Calculated properties

We ran LDA on La_Ba in Ba₂Au₄Ga₃Sb (space group C222) (site fraction 1/6) and found that its electronic DOS in a window of about ±0.4 eV centered on the Fermi energy is 0.511 states/eV per atom.
We ran HSEsol on Li substituting for Zn in Ca2Rh3Zn (space group R-3m) (1 in 4) and found that its electronic DOS in a window of about ±0.4 eV centered on the Fermi energy is 0.453 states/eV per atom.
When Ge_Bi in LaYBi₂ (space group R3̄m) (site fraction 1/14) is calculated with GGA-PBEsol, the electronic DOS in a window of about ±0.4 eV centered on the Fermi energy is 0.294 states/eV per atom.
When Rb2PdPtO4 (space group Pm) is calculated with GGA-PBEsol (remark: doubtful: it relaxed to a cell whose proportions differ from the given one's by over 8%), the electronic DOS in a window of about ±0.4 eV centered on the Fermi energy is 0.719 states/eV per atom.
We ran GGA-PBEsol on Ag₆ZnSn₂ (space group Immm) and found that its electronic DOS in a window of about ±0.4 eV centered on the Fermi energy is 0.326 states/eV per atom.
We ran vdW-DF-cx on TaW₇ (space group Pm3̄) and found that its electronic DOS in a window of about ±0.4 eV centered on the Fermi energy is 0.558 states/eV per atom.
We ran r2SCAN+SOC on V_Ag× (site 5 of 5) in Ag₁₂GaSn₃ (space group P4/mmm) (32-atom host supercell) and found that its electronic DOS in a window of about ±0.4 eV centered on the Fermi energy is 0.316 states/eV per atom.
We ran HSE on Ta₂MoSe₄Te₂ (space group P3m1) and found that its electronic DOS in a window of about ±0.4 eV centered on the Fermi energy is 0.484 states/eV per atom.
We ran LDA on Pt_Pd (next to 3 Ca and 6 In) in CaPdIn (space group P31m) (site fraction 1/9) and found that its electronic DOS in a window of about ±0.4 eV centered on the Fermi energy is 0.489 states/eV per atom.
We ran LDA on TiNbSi₄ (space group F222) and found that its electronic DOS in a window of about ±0.4 eV centered on the Fermi energy is 0.292 states/eV per atom.
We ran optB88-vdW on V_Ba× in Ba₂AgAuAs₂ (space group P6̄m2) (24-atom host supercell) and found that its electronic DOS in a window of about ±0.4 eV centered on the Fermi energy is 0.380 states/eV per atom.
We ran HSEsol on Fe₆Co₄PdNi (space group P4mm) (remark: doubtful: the cell isn't fully relaxed) and found that its electronic DOS in a window of about ±0.4 eV centered on the Fermi energy is 0.291 states/eV per atom, its spin polarization near the Fermi level is -27.81 % and its largest atomic spin magnetic moment is 3.434 μ_B.
When Zr₆PtGe₂ (space group P31m) is calculated with TM, the electronic DOS in a window of about ±0.4 eV centered on the Fermi energy is 0.989 states/eV per atom.
We ran r2SCAN+rVV10 on Ni_Fe (site 2 of 2) in Mn₃Fe₄ (space group R3) (site fraction 1/20) (remark: doubtful: the run may have ended in a false, metastable or unconverged electronic or spin state) and found that its electronic DOS in a window of about ±0.4 eV centered on the Fermi energy is 0.738 states/eV per atom, its spin polarization near the Fermi level is -60.01 %, its net magnetic moment of the simulation cell (spin only) is 106.8 μ_B and its largest atomic spin magnetic moment is 3.680 μ_B.
We ran HSE on Ta_Hf in HfCrSi (space group Pnma) (site fraction 1/8) and found that its electronic DOS in a window of about ±0.4 eV centered on the Fermi energy is 0.352 states/eV per atom.
When N_O (site 2 of 3) in BaSrRhO₃ (space group C2/m) (site fraction 1/18) is calculated with vdW-DF2, the electronic DOS in a window of about ±0.4 eV centered on the Fermi energy is 0.524 states/eV per atom.